DFT results

We ran r2SCAN on Ga2CuAsS2 [I-4m2] and found that its modulus of rigidity (G) is 41 GPa and its E is 105 GPa.

When the Hf-Ta-Pb-Bi compound Hf3TaPbBi3 [R3] is calculated with r2SCAN, the modulus of rigidity (G) is 44 GPa and the E is 117 GPa.

We ran r2SCAN on the Fe-Co-Al compound Fe2Co3Al [P-3m1] and found that its modulus of rigidity (G) is 122 GPa and its E is 306 GPa.

We ran r2SCAN on Cd4CeSr4LiAs7 [R3m] and found that its modulus of rigidity (G) is 32 GPa and its E is 80 GPa.

When LaScSb2 (lanthanum scandium antimonide) [R-3m] is calculated with r2SCAN, the modulus of rigidity (G) is 35 GPa and the E is 87 GPa.

We ran r2SCAN on MgSc4B4ON2 [R-3m] and found that its modulus of rigidity (G) is 131 GPa and its E is 318 GPa.

We ran r2SCAN on AcSeS [Pnma] and found that its modulus of rigidity (G) is 39 GPa and its E is 97 GPa.

When LiYCd2Te4 (lithium yttrium cadmium telluride) [P-3m1] is calculated with r2SCAN+rVV10, the modulus of rigidity (G) is 12 GPa and the E is 33 GPa.

We ran r2SCAN+U on La2Cu2O5 [C2/c] and found that its modulus of rigidity (G) is 63.8 GPa and its E is 167 GPa.

When TlGa4Al3I16 (thallium gallium aluminum iodide) [P1] is calculated with r2SCAN, the modulus of rigidity (G) is 3 GPa and the E is 8 GPa.

When ScAlGe (scandium aluminum germanide) [Cmcm] is calculated with r2SCAN, the modulus of rigidity (G) is 63 GPa and the E is 155 GPa.

We ran r2SCAN+rVV10 on Ga3AsS3 [Cm] and found that its modulus of rigidity (G) is 34 GPa and its E is 84 GPa.